According to PBEsol, Pt3NiSi4 in #6 (+2% biaxial strain in the (001) plane, other dimensions held) has a mean NN distance of 2.390 Å, a minimum distance from Ni to its nearest neighbors of 2.363 Å and a distance from Ni to its farthest first-shell neighbor of 2.866 Å.
According to PBEsol, wurtzite InN (-3.6% biaxial strain in the (11-20) plane, other dimensions held) has a mean NN distance of 2.106 Å, a minimum distance from In to its nearest neighbors of 2.106 Å and a distance from In to its farthest first-shell neighbor of 2.115 Å.
At the PBE+D3(BJ) level, Al4SeS3 in #156 (on the lattice of Ga4SeS3) shows a mean NN distance of 2.355 Å and an average nearest-neighbor distance at the 4-coordinate Al site of 2.407 Å.
According to PBEsol, GaAlNAs in P3m1 (+2.4% uniaxial strain along [11-20], other dimensions held) has a mean NN distance of 2.088 Å, a minimum distance from Ga to its nearest neighbors of 1.974 Å and a distance from Ga to its farthest first-shell neighbor of 1.974 Å.
According to PBE, Rb2MnSe2 in #72 (+1.8% shear strain between [010] and [100]) has a mean NN distance of 2.948 Å, a minimum distance from Rb to its nearest neighbors of 3.501 Å and a distance from Rb to its farthest first-shell neighbor of 4.154 Å.
At the PBE level, AuCu5Sn6 in #12 (+3% biaxial strain in the (010) plane, other dimensions held) shows a mean NN distance of 2.699 Å, a minimum distance from Cu to its nearest neighbors of 2.605 Å and a distance from Cu to its farthest first-shell neighbor of 2.876 Å.
At the PBEsol level, Mg2Pb in Fm-3m (on the lattice of Mg2Sn) shows a mean NN distance of 2.916 Å and an average nearest-neighbor distance at the 8-coordinate Pb site of 2.916 Å.
According to PBEsol, a nanosheet of PbSnGeTe4 (+0.8% biaxial strain in its plane) has a mean NN distance of 2.944 Å, a height difference Δz between the highest and lowest atoms of 10.96 Å, a minimum distance from Ge to its nearest neighbors of 2.857 Å and a distance from Ge to its farthest first-shell neighbor of 3.040 Å.